Calculated properties

At the DD-r²SCAN level, a defect pair of a substitutional indium atom and a germanium vacancy in Ge (ground-state configuration in each charge state) (remark: the spin is unsure) shows a lowest principal value of the elastic dipole (positive if it expands the crystal) (charge -1, Fermi level at the valence band top) of -17.6 eV, a middle principal value of the elastic dipole (positive if it expands the crystal) (charge -1, Fermi level at the valence band top) of -2.0 eV and a highest principal value of the elastic dipole (positive if it expands the crystal) (charge -1, Fermi level at the valence band top) of -2.0 eV.
According to HSEsol, a defect pair of aluminum replacing silicon and fluorine replacing oxygen in alpha-quartz SiO2 (P3_221) (ground-state configuration in each charge state) (remark: not checked against measurements) has a lowest principal value of the elastic dipole (positive if it expands the crystal) (charge 0) of 0.5 eV, a middle principal value of the elastic dipole (positive if it expands the crystal) (charge 0) of 1.5 eV and a highest principal value of the elastic dipole (positive if it expands the crystal) (charge 0) of 3.3 eV.
According to DFT-HSE06, a defect pair of a substitutional silicon atom and a carbon self-interstitial in diamond (C) (ground-state configuration in each charge state) has a lowest principal value of the elastic dipole (positive if it expands the crystal) (charge -2, Fermi level at the valence band top) of 29.5 eV, a middle principal value of the elastic dipole (positive if it expands the crystal) (charge -2, Fermi level at the valence band top) of 40.3 eV and a highest principal value of the elastic dipole (positive if it expands the crystal) (charge -2, Fermi level at the valence band top) of 98.2 eV.
According to DD-r²SCAN, a defect pair of fluorine replacing oxygen and hafnium replacing lanthanum in hexagonal La2O3 (ground-state configuration in each charge state) (remark: not checked against measurements) has a lowest principal value of the elastic dipole (positive if it expands the crystal) (charge +2, Fermi level at the valence band top) of -8.7 eV, a middle principal value of the elastic dipole (positive if it expands the crystal) (charge +2, Fermi level at the valence band top) of -6.5 eV and a highest principal value of the elastic dipole (positive if it expands the crystal) (charge +2, Fermi level at the valence band top) of -2.6 eV.
At the DFT-HSE06 level, carbon in an interstitial position in rhombohedral LaAlO3 (at the lowest point of the migration energy curve) (remark: rough, as the host's stress is far from linear; a rival form or path lies close; not checked against measurements) shows a lowest principal value of the elastic dipole (positive if it expands the crystal) (charge -2, Fermi level at the valence band top) of 12.7 eV, a middle principal value of the elastic dipole (positive if it expands the crystal) (charge -2, Fermi level at the valence band top) of 25.9 eV and a highest principal value of the elastic dipole (positive if it expands the crystal) (charge -2, Fermi level at the valence band top) of 33.6 eV.
At the DFT-r2SCAN level, a defect pair of hafnium replacing indium and an indium vacancy in cubic In2O3 (ground-state configuration in each charge state) (remark: not checked against measurements) shows a lowest principal value of the elastic dipole (positive if it expands the crystal) (charge -2, Fermi level at the valence band top) of 1.4 eV, a middle principal value of the elastic dipole (positive if it expands the crystal) (charge -2, Fermi level at the valence band top) of 2.9 eV and a highest principal value of the elastic dipole (positive if it expands the crystal) (charge -2, Fermi level at the valence band top) of 7.7 eV.
At the DFT-HSE06 level, iron replacing germanium in rutile GeO2 (P4_2/mnm) (ground-state configuration in each charge state) (remark: the supercell may bias an open shell's anisotropy; not checked against measurements) shows a lowest principal value of the elastic dipole (positive if it expands the crystal) (charge 0) of -3.1 eV, a middle principal value of the elastic dipole (positive if it expands the crystal) (charge 0) of -2.7 eV and a highest principal value of the elastic dipole (positive if it expands the crystal) (charge 0) of -1.2 eV.
According to HSEsol, a defect pair of calcium replacing yttrium and fluorine replacing oxygen in cubic Y2O3 (ground-state configuration in each charge state) (remark: not checked against measurements) has a lowest principal value of the elastic dipole (positive if it expands the crystal) (charge 0) of 1.7 eV, a middle principal value of the elastic dipole (positive if it expands the crystal) (charge 0) of 2.4 eV and a highest principal value of the elastic dipole (positive if it expands the crystal) (charge 0) of 2.8 eV.